| compound | symmetry | system | functional | result |
|---|---|---|---|---|
| ZrTi3V2C6 | C2/m | - | DFT (LDA) | density of states within about 0.4 eV of the Fermi level 0.361 states/eV per atom |
| Pt4Ni3Ga | C2/m | point defect Va(Ga)⁰, 32-atom cell | SOGGA | density of states within about 0.4 eV of the Fermi level 1.273 states/eV per atom; spin polarisation near the Fermi level -31.43 %; net spin moment of the cell 10.83 μB; largest spin moment on one atom 0.714 μB |